[r2SCAN] VPd9In2 (space group P4/mmm): K_0 = 165 GPa